DFT results

[rev-vdW-DF2] SnWS4 (P2/m, no. 10), P = 1 GPa: density of states within about 0.2 eV of the Fermi level = 0.276 states/eV per atom
[DFT-PBE] copper(II) oxide (CuO) (P4_2/mmc, no. 131), (001) biaxial strain, ε = -0.75%: density of states within about 0.2 eV of the Fermi level = 0.559 states/eV per atom, mean Fermi velocity = 2.969 10⁵ m/s, energy relative to the unstrained cell = 1.270 meV/atom, mean in-plane stress, positive in tension = -1.445 GPa
[DFT-PBE] Ta2W2C3N (Fmm2, no. 42), (001) biaxial strain, ε = -1.5%: density of states within about 0.2 eV of the Fermi level = 0.374 states/eV per atom, energy relative to the unstrained cell = 12.44 meV/atom, mean in-plane stress, positive in tension = -12.23 GPa
[BLYP] TiMo3Ru4 (Cmmm, no. 65), using the TiNb3Ru4 cell parameters: density of states within about 0.2 eV of the Fermi level = 0.739 states/eV per atom
[DFT-PBE] SrSn2Si2 (P-3m1, no. 164), using the SrAl2Si2 cell parameters: density of states within about 0.2 eV of the Fermi level = 0.426 states/eV per atom
[PBE+SOC] InAuSb2 (P3m1, no. 156), using the InGaSb2 cell parameters: density of states within about 0.2 eV of the Fermi level = 0.812 states/eV per atom
[PBE+D3(BJ)] Nb2S3Se (P3m1): density of states within about 0.2 eV of the Fermi level = 0.883 states/eV per atom
[DFT (LDA)] CoNiGeSi (P2_1, no. 4), +3.6% axial strain in the [010] direction: density of states within about 0.2 eV of the Fermi level = 0.454 states/eV per atom, energy relative to the unstrained cell = 7.579 meV/atom, uniaxial stress, positive in tension = 5.483 GPa
[DFT (LDA)] FeB-type hafnium monosilicide (Pnma, no. 62), -1% axial strain in the [100] direction: density of states within about 0.2 eV of the Fermi level = 0.232 states/eV per atom
[DFT (LDA)] BaCaPd4P4 (I4/mmm): density of states within about 0.2 eV of the Fermi level = 0.335 states/eV per atom
[DFT-PBE] PtNiAgCu5 (Pmm2), +1.5% uniaxial strain along [001], other dimensions held: density of states within about 0.2 eV of the Fermi level = 0.489 states/eV per atom, energy relative to the unstrained cell = 1.638 meV/atom, uniaxial stress, positive in tension = 2.513 GPa
[DFT-r2SCAN] MoVSeTe3 (P3m1, no. 156): density of states within about 0.2 eV of the Fermi level = 0.162 states/eV per atom, spin polarisation near the Fermi level = 65.36 %, largest spin moment on one atom = 1.169 μB
[DFT-PBE] rutile niobium dioxide (P4_2/mnm, no. 136): density of states within about 0.2 eV of the Fermi level = 0.499 states/eV per atom
[DFT-PBE] W3RuCN3 (P3m1): density of states within about 0.2 eV of the Fermi level = 0.611 states/eV per atom
[DFT-PBEsol] WReTe4, 2D form: density of states within about 0.2 eV of the Fermi level = 0.342 states/eV per atom
[WC] Cu2NiAg (F-43m): density of states within about 0.2 eV of the Fermi level = 0.445 states/eV per atom, mean Fermi velocity = 5.995 10⁵ m/s
[r2SCAN+rVV10] SnWSeTe3 (P3m1, no. 156): density of states within about 0.2 eV of the Fermi level = 0.363 states/eV per atom
[DFT-PBE] YNi2Si2 (I4/mmm), on the lattice of YPd2Si2: density of states within about 0.2 eV of the Fermi level = 0.697 states/eV per atom
[DFT-PBEsol] Au2SrSnO4 (P-3m1, no. 164) (remark: doubtful: the average over energy may be far from the value at the Fermi level itself, and can even change the other way): density of states within about 0.2 eV of the Fermi level = 0.675 states/eV per atom
[r2SCAN+SOC] α-protactinium: density of states within about 0.2 eV of the Fermi level = 2.114 states/eV per atom, mean Fermi velocity = 4.767 10⁵ m/s
[DFT (LDA)] Ni2AgSn (F-43m): density of states within about 0.2 eV of the Fermi level = 0.553 states/eV per atom, mean Fermi velocity = 6.299 10⁵ m/s
[DFT (LDA)] Si2VMo2N5 (R3m), -1.5% uniaxial strain along [0001]: density of states within about 0.2 eV of the Fermi level = 0.484 states/eV per atom
[DFT-PBEsol] Zr2Cr2WRe (C2/m, no. 12), using the Zr2V2WRe cell parameters: density of states within about 0.2 eV of the Fermi level = 0.610 states/eV per atom
[RPBE] face-centered cubic gold: density of states within about 0.2 eV of the Fermi level = 0.290 states/eV per atom, mean Fermi velocity = 13.59 10⁵ m/s, shear modulus (Hill average) = 19.99 GPa, Young's modulus (Hill average) = 56.79 GPa, elastic constant C11 = 131.8 GPa, elastic constant C12 = 112.9 GPa [lab value: shear modulus 27 GPa (approximate value), Young's modulus 74.5 GPa (polycrystal, cast), C11 192.5 GPa (single crystal), C12 157 GPa (single crystal, 298 K, adiabatic)]
[revTPSS] Si5C (I-4m2, no. 119), +1% axial strain in the [001] direction: density of states within about 0.2 eV of the Fermi level = 0.058 states/eV per atom
[PBE+D3(BJ)] TlBiSSe (P4/mmm, no. 123) (remark: doubtful): density of states within about 0.2 eV of the Fermi level = 0.411 states/eV per atom, mean Fermi velocity = 4.265 10⁵ m/s
[PW91] Pb2NbSnO6 (P4/mmm): density of states within about 0.2 eV of the Fermi level = 0.358 states/eV per atom
[DFT-PBE] ZrTa2Si6 (C222, no. 21), (010) biaxial strain, ε = -1.6%: density of states within about 0.2 eV of the Fermi level = 0.218 states/eV per atom, energy relative to the unstrained cell = 10.98 meV/atom, mean in-plane stress, positive in tension = -7.354 GPa
[DFT-r2SCAN] 2H-calcium digermanide: density of states within about 0.2 eV of the Fermi level = 0.086 states/eV per atom
[DFT-PBEsol] BaMnPAs (I4/mmm, no. 139), P = 1 GPa (remark: doubtful): density of states within about 0.2 eV of the Fermi level = 0.465 states/eV per atom
[PBE+D3(BJ)] TaWSe4 (P-6m2, no. 187), ε = +2% along [11-20], all other strain components zero: density of states within about 0.2 eV of the Fermi level = 0.430 states/eV per atom, energy relative to the unstrained cell = 4.132 meV/atom, uniaxial stress, positive in tension = 3.294 GPa
[DFT-PBE] LaPt3B (P6/mmm, no. 191), +1.6% biaxial strain in (0001), no Poisson relaxation: density of states within about 0.2 eV of the Fermi level = 0.434 states/eV per atom, energy relative to the unstrained cell = 10.97 meV/atom, mean in-plane stress, positive in tension = 5.721 GPa